{"compound": "wurtzite ZnO", "space_group": "P63mc", "system": "Pb on Zn's site, charge 0", "method": "DFT-r2SCAN", "Bader charge of O (mean over 3 atoms 2.3 Å from the defect's centre) [e]": -1.26, "Bader charge of O (one atom 2.4 Å from the defect's centre) [e]": -1.27, "Bader charge of O (one atom 3.3 Å from the defect's centre) [e]": -1.28, "Bader charge of Zn (mean over 9 atoms 3.3 Å from the defect's centre) [e]": 1.27, "Bader charge of Zn (one atom 3.4 Å from the defect's centre) [e]": 1.27, "Bader charge of O (one atom 3.8 Å from the defect's centre) [e]": -1.27}
{"compound": "clean (100)-oriented MgO surface", "system": "O atom (in CHO2; bonded to C, and to Mg of the surface; accepting an H bond from O; one of 2 alike) of reacted HCOOH (split into CHO2 (on Mg) and H (on O)), at a coverage of 0.71/nm²", "method": "r2SCAN on r2SCAN+rVV10 geometries", "remark": "other products may be lower", "Bader charge of O (ground state) [e]": -1.30, "Bader charge of O (with the core hole, counting its charge) [e]": -0.72, "adsorbate's gain of Bader electrons with the core hole (which overstates the charge transfer)": 0.11, "range of the initial-state O 1s shifts over the like atoms (highest less lowest) [eV]": 0.07}
{"compound": "amorphous Al2O3 with 7.2 OH per nm²", "system": "O atom (bonded to C, and to Al of the surface) of intact adsorbed benzaldehyde, coverage 0.90 per nm²", "method": "r2SCAN on r2SCAN+rVV10 geometries", "remark": "one small patch, and a learned potential made the glass; the surface is metastable, as it has a lower form", "Bader charge of O (ground state) [e]": -1.25}
{"compound": "Ir(111) with a quarter monolayer of O adsorbed at fcc hollows in a (2×2) pattern", "system": "surface O atom (bonded to Ir, and to C of the adsorbate; 0.8 Å above the adsorbate-free surface's top heavy atom) beside reacted EtCOOH (split into C3H5O (on Ir and O) and OH (on Ir)), at a coverage of 0.98/nm²", "method": "r2SCAN on r2SCAN+rVV10 geometries", "remark": "other products may be lower", "Bader charge of O (ground state) [e]": -1.12, "Bader charge of O (with the core hole, counting its charge) [e]": -0.71}
{"compound": "clean Mo(110) surface", "system": "O atom (bonded to C, and to 3 Mo of the surface) of intact adsorbed EtCOOH, at a coverage of 0.89/nm²", "method": "r2SCAN on r2SCAN+rVV10 geometries", "Bader charge of O (ground state) [e]": -1.17, "Bader charge of O (with the core hole, counting its charge) [e]": -0.77, "adsorbate's gain of Bader electrons with the core hole (which overstates the charge transfer)": 0.60}
{"compound": "TiO2(101) (anatase, clean surface)", "system": "surface O atom (bonded to Ti, and to Mo of the adsorbate; 1.1 Å above the adsorbate-free surface's top heavy atom) beside the adsorbed product of the step MoO2Cl* → MoO2* + Cl* (earlier: MoO2Cl2 dissociates at its bond to Cl), at a coverage of 0.86/nm²", "method": "r2SCAN on r2SCAN+rVV10 geometries", "remark": "the product may have lower forms", "Bader charge of O (ground state) [e]": -1.00, "Bader charge of O (with the core hole, counting its charge) [e]": -0.66}
{"compound": "hydroxylated m-HfO2(-111) slab with 2.3 singly coordinated and 2.3 bridge-bonded OH groups per nm² of surface", "system": "O atom (bonded to C) of intact adsorbed Mo(CO)6, at a coverage of 0.76/nm²", "method": "r2SCAN on r2SCAN+rVV10 geometries", "remark": "a bond of the surface opens", "Bader charge of O (ground state) [e]": -1.15, "Bader charge of O (with the core hole, counting its charge) [e]": -0.69, "adsorbate's gain of Bader electrons with the core hole (which overstates the charge transfer)": 0.16}
{"compound": "m-ZrO2", "system": "point defect Rh_Zr, charge -1, atom: O with 1 Rh at 1.99 Å and 2 Zr at 2.05 to 2.09 Å, 2.0 Å from the defect", "method": "DFT-r2SCAN", "Bader charge of O (ground state) [e]": -1.15, "change in the Bader charge of O (from the perfect crystal) [e]": 0.15}
{"compound": "bare RuAl(110)", "system": "O atom (in C10H9Co2O4; bonded to C, and to Ru of the surface) of reacted dicobalt hexacarbonyl tert-butylacetylene (split into C10H9Co2O4 (on Al and Ru), 2 × CO (on Ru) and H (on Ru)), coverage 1.00 per nm²", "method": "r2SCAN on r2SCAN+rVV10 geometries", "remark": "other products may be lower", "Bader charge of O (ground state) [e]": -1.12, "Bader charge of O (with the core hole, counting its charge) [e]": -0.76, "adsorbate's gain of Bader electrons with the core hole (which overstates the charge transfer)": 0.91}
{"compound": "amorphous SiO2 with 4.1 OH groups/nm²", "system": "surface O atom (bonded to Si, and to In of the adsorbate; 0.5 Å below the adsorbate-free surface's top heavy atom; one of 2 alike) beside the adsorbed product of the step O-H* + (O)2InMe* → (O)3In* + CH4 (earlier: InMe3 binds at O-H and loses Me as CH4, then the grafted group loses Me as CH4 to another O-H), at a coverage of 0.69/nm²", "method": "r2SCAN on r2SCAN+rVV10 geometries", "remark": "one small patch, and a learned potential made the glass; the surface is metastable, as it has a lower form; the product may have lower forms", "Bader charge of O (ground state) [e]": -1.40, "Bader charge of O (with the core hole, counting its charge) [e]": -0.81}
{"compound": "hexagonal La2O3", "space_group": "P-3m1", "system": "point defect Ti_La, charge +1, atom: O with 1 Ti at 1.83 Å and 3 La at 2.43 Å, 1.8 Å from the defect", "method": "DFT-r2SCAN", "Bader charge of O (ground state) [e]": -1.27, "change in the Bader charge of O (from the perfect crystal) [e]": 0.09}
{"compound": "ordered Hf0.5Zr0.5O2", "space_group": "Pc", "system": "point defect N_i, polar orthorhombic phase, alternating Hf/Zr (001) layers, charge state +1", "method": "DFT-r2SCAN", "Bader charge of O (mean over 2 atoms 3.8 Å from the defect's centre) [e]": -1.33, "Bader charge of O (one atom 3.9 Å from the defect's centre) [e]": -1.33, "Bader charge of O (one atom 4.3 Å from the defect's centre) [e]": -1.32, "Bader charge of O (one atom 5.3 Å from the defect's centre) [e]": -1.34}
{"compound": "orthorhombic Hf0.5Zr0.5O2 between W(001) electrodes with 6.0 more O per nm²", "system": "O atom (bonded to 1 W at 1.85 Å and 1 Hf at 1.96 Å with an angle of 126°; 1.5 Å into the orthorhombic Hf0.5Zr0.5O2 from the electrode's outer plane that the polarization points away from) in a stack", "method": "DFT-r2SCAN", "remark": "one small model of the interface; the stack has a lower, rebuilt form", "Bader charge of O (ground state) [e]": -1.20, "gain of electrons on the atom with a core hole (in the bands within about 1 eV of the Fermi level)": -0.01}
{"compound": "InGaZnO4 (indium gallium zinc oxide)", "space_group": "P2/m", "system": "F_i-Hf_In, Ga and Zn ordered in rows, charge 0, on the In site with 6 O at 2.17 to 2.23 Å, atom: O with 1 Zn at 2.03 Å, 2 In at 2.05 to 2.21 Å, 1 Hf at 2.12 Å and 1 F at 2.27 Å, 2.1 Å from the defect", "method": "DFT-r2SCAN", "Bader charge of O (ground state) [e]": -1.28, "change in the Bader charge of O (from the perfect crystal) [e]": 0.00}
{"compound": "beta-Ga2O3", "space_group": "C2/m", "system": "Vac_Ga-Sn_Ga, charge -2, on the Ga site with 4 O at 1.84 to 1.87 Å, atom: O with 2 Ga at 1.83 to 1.93 Å and 1 Sn at 2.06 Å, 1.9 Å from the defect", "method": "DFT-r2SCAN", "Bader charge of O (ground state) [e]": -1.29, "change in the Bader charge of O (from the perfect crystal) [e]": 0.01}
{"compound": "TiN(001)–amorphous HfO2–TiN(001) junction with O added at an areal density of 5.2 nm⁻²", "system": "O atom (bonded to 1 Mg at 1.91 Å and 2 Hf at 2.00 to 2.04 Å; bonded to the added Mg; 4.2 Å into the amorphous HfO2 from the electrode's outer plane) at Mg on Hf's site (3.1 Å into the amorphous HfO2 from the electrode's outer plane) in a stack", "method": "DFT-r2SCAN", "remark": "one small model of the interface; the stack has a lower, rebuilt form", "Bader charge of O (ground state) [e]": -1.38, "gain of electrons on the atom with a core hole (in the bands within about 1 eV of the Fermi level)": 0.00}